Calculated properties

| Crystal | Symmetry | Functional | Remark | Magnetic moment [μB per atom] |
|---|---|---|---|---|
| FeGaO2Cl2 | P21 | r2SCAN+U+rVV10 | - | 0.00 |
| Sn2ZrO6 | #136 | r²SCAN | - | 0.00 |
| CoU | #221 | r²SCAN | - | 0.78 |
| Ba3Pd8 | R3m | BEEF-vdW | - | 0.00 |
| wurtzite AlP | P63mc | HSE06+D3 | - | 0.00 |
| SnZrLa | #139 | r2SCAN+rVV10 | - | 0.61 |
| CdTlF3 fluoroperovskite | #221 | r²SCAN | - | 0.00 |
| Nb3Sb4Te3 | #229 | r²SCAN | - | 0.00 |
| AlCu2 | #63 | r²SCAN | - | 0.00 |
| LaNiIn2 | Cmcm | r²SCAN | - | 0.00 |
| NaC2O2 | P21/c | r²SCAN | - | 0.00 |
| Li8HfO6 | R-3 | r²SCAN | - | 0.00 |
| PtYLiSb | #216 | r²SCAN | - | 0.00 |
| B2 MgNd | - | r²SCAN | 4f moments left out | 0.00 |
| BiSbBr6 | #149 | optB86b-vdW | - | 0.00 |
| InScF6 | #149 | r2SCAN+rVV10 | - | 0.00 |
| CaHBr | #129 | r²SCAN | - | 0.00 |
| HgBaF4 | #166 | r²SCAN | - | 0.00 |
| PtMg2 | #70 | r²SCAN | - | 0.00 |
| PtYbSi | #62 | r²SCAN | - | 0.00 |
| cubic ZnTe | - | HSE06+D3 | - | 0.00 |
| Laves phase Cu3Mg2Si | - | r²SCAN | - | 0.00 |
| Rb4CdO3 | R3c | r²SCAN | - | 0.00 |
| PbSiO4 | I41/amd | r²SCAN | - | 0.00 |
| RaScPb | I4/mmm | r2SCAN+rVV10 | - | 0.00 |
| ZrCu2Si | #225 | PBE | - | 0.00 |
| SrCsF3 | #167 | r²SCAN | - | 0.00 |
| TaNbW2S8 | Pmm2 | r2SCAN+rVV10 | - | 0.00 |
| K2C2 | #71 | r2SCAN+rVV10 | - | 0.00 |
| BiTe3 | #5 | r2SCAN+rVV10 | - | 0.00 |
| BaIr2Si2 | I4/mmm | PBE | - | 0.00 |
| Ta2Nd2O7Cl2 | #12 | r²SCAN | 4f moments left out | 0.00 |